Computed values

PBE0-D3(BJ) run on gaseous Cd(NEt2)2 finished: r(Cd-N) between the central atom and the ligand = 2.005 angstrom, IAO atomic charge at the Cd centre = 1.28 e, Bader partial charge on the Cd centre = 1.01 e